* GaAs (gallium arsenide) [P3m1, trigonal], neutral gallium vacancy, supercell of 36 atoms, under gallium-rich conditions: PBE (remark: doubtful) formation energy 3.02 eV
* Sn4SiGe3 [P3m1, trigonal], neutral interstitial lithium atom, 32-atom host supercell, chemical potentials taken from the elemental phases: PBEsol formation energy -0.30 eV
* Mg2Cd3Hg3Se8 (magnesium cadmium mercury selenide) [P222, orthorhombic], neutral native selenium interstitial, 32-atom host supercell, chemical potentials taken from the elemental phases: r²SCAN (remark: doubtful: it includes the strain energy of another functional's geometry) formation energy 1.12 eV
* InGaAl2N4 (indium gallium aluminum nitride) [Cm, monoclinic], neutral native gallium interstitial, 32-atom host supercell, chemical potentials taken from the elemental phases: PBEsol formation energy 6.86 eV
* ScGa2N3 [P3m1], neutral Li interstitial, 48-atom cell, from the pure elements: LDA formation energy 1.41 eV
* Nb3S4 (niobium sulfide) [P63/m, hexagonal], neutral sulfur vacancy (6-fold site), supercell of 28 atoms, under sulfur-rich conditions: PBEsol formation energy 3.44 eV
* AgAl3 [Cmmm], neutral Al-on-Ag antisite, 32-atom cell, Ag-rich: revPBE+D3(BJ) (remark: doubtful: it includes the strain energy of another functional's geometry) formation energy 0.02 eV
* Hf3ZrSi4Se2S2 [Cm, monoclinic], neutral hafnium vacancy (next to 4 S, 1 Se and 4 Si), 48-atom host supercell, chemical potentials taken from the elemental phases: r²SCAN (remark: doubtful) formation energy 5.19 eV
* YScSiO5 [C2], neutral Y interstitial, 32-atom cell, from the pure elements: MACE-MPA-0 (machine-learned potential) formation energy 2.91 eV
* Zr2Ga [I4/mcm], neutral Zr-on-Ga antisite, 24-atom cell, Zr-rich: SevenNet-l3i5 (machine-learned potential) formation energy 1.01 eV
* MgO [P42/mnm], neutral Mg interstitial, 32-atom cell, Mg-rich: PBE (remark: doubtful: it includes the strain energy of another functional's geometry) formation energy 2.69 eV
* Nb3Te4 [P63/m], neutral Te vacancy (6-fold site), 28-atom cell, Nb-rich: MACE-MPA-0 (machine-learned potential) formation energy 2.09 eV
* HfTa2C3 [P-3m1], neutral Ta-on-Hf antisite, 24-atom cell, from the pure elements: PBEsol formation energy 0.92 eV
* Ge2Sc2Te5 [P-3m1, trigonal], neutral native tellurium interstitial, 36-atom host supercell, chemical potentials taken from the elemental phases: rVV10 formation energy 2.27 eV
* GaAl3N4 (gallium aluminum nitride) [P3m1, trigonal], neutral aluminum vacancy (site 2 of 3), 32-atom host supercell, chemical potentials taken from the elemental phases: r²SCAN (remark: doubtful: it includes the strain energy of another functional's geometry) formation energy 9.44 eV
* C49 zirconium disilicide, neutral zirconium vacancy, supercell of 54 atoms, under silicon-rich conditions: LDA (remark: doubtful: it includes the strain energy of another functional's geometry) formation energy 1.91 eV
* HfZrCN [R3m], neutral Hf vacancy, 28-atom cell, from the pure elements: PW91 (remark: doubtful: it includes the strain energy of another functional's geometry) formation energy 5.29 eV
* ZrCuSi2 (zirconium copper silicide) [P4/nmm, tetragonal], neutral copper vacancy, 32-atom host supercell, chemical potentials taken from the elemental phases: PET-OMAD-S (machine-learned potential) formation energy 1.30 eV
* TiSi2O6 [C222], neutral O vacancy (next to 2 Si), 36-atom cell, from the pure elements: PBE (remark: doubtful) formation energy 5.45 eV
* Al3As2Sb [I-4m2], neutral Al-on-Sb antisite, 54-atom cell, from the pure elements: revTPSS (remark: doubtful: it includes the strain energy of another functional's geometry) formation energy 2.31 eV
* NbTi3O8 (niobium titanium oxide) [Cmmm, orthorhombic], neutral titanium vacancy (site 2 of 2), 24-atom host supercell, chemical potentials taken from the elemental phases: r²SCAN formation energy 10.08 eV
* SnGeSi6 [P-42m, tetragonal], neutral tin-on-silicon antisite defect (next to 1 Ge, 2 Si and 1 Sn), 32-atom host supercell, chemical potentials taken from the elemental phases: PET-MAD-S 1.6 (machine-learned potential) formation energy 0.40 eV
* Pt3S2Se4 [C2/m, monoclinic], neutral native sulfur interstitial, 27-atom host supercell, chemical potentials taken from the elemental phases: optB88-vdW (remark: doubtful: it includes the strain energy of another functional's geometry) formation energy 3.47 eV
* TaWS4 (tantalum tungsten sulfide) [P-6m2, hexagonal], neutral tungsten vacancy, 24-atom host supercell, chemical potentials taken from the elemental phases: LDA (remark: doubtful: it includes the strain energy of another functional's geometry) formation energy 6.43 eV
* GaAlN2 (gallium aluminum nitride) [P3m1, trigonal], neutral native aluminum interstitial, 32-atom supercell at +1.6% equibiaxial strain parallel to (0001), pure elements as reservoirs: PET-OMat-S (machine-learned potential) formation energy 7.83 eV
* GaAlAs2 (gallium aluminum arsenide) [P1, triclinic], neutral aluminum vacancy (site 3 of 3), 24-atom host supercell, chemical potentials taken from the elemental phases: MS2 (remark: doubtful: it includes the strain energy of another functional's geometry) formation energy 4.40 eV
* LiSbSe2 [R-3m, rhombohedral], neutral selenium vacancy, 28-atom host supercell, chemical potentials taken from the elemental phases: PET-OMAD-S (machine-learned potential) formation energy 1.79 eV
* TaPt3S2Se6 [Pm], neutral Pt vacancy (next to 2 S and 4 Se), 36-atom cell, from the pure elements: optB88-vdW (remark: doubtful: it includes the strain energy of another functional's geometry) formation energy 2.44 eV
* Ga2CO [P3m1, trigonal], neutral interstitial lithium atom, 36-atom host supercell, chemical potentials taken from the elemental phases: PET-OMAD-S (machine-learned potential) formation energy -0.52 eV
* Li2SrHfGe2 (lithium strontium hafnium germanide) [P-62m, hexagonal], neutral strontium vacancy, 36-atom host supercell, chemical potentials taken from the elemental phases: SevenNet-0 (machine-learned potential) formation energy 1.59 eV
* rock-salt SnSb [Fm-3m], neutral Sb-on-Sn antisite, 32-atom cell, Sb-rich: r²SCAN formation energy 0.07 eV
* Ta6C2N [P312], neutral Ta vacancy, 27-atom cell, from the pure elements: PET-MAD-S 1.6 (machine-learned potential) formation energy 4.01 eV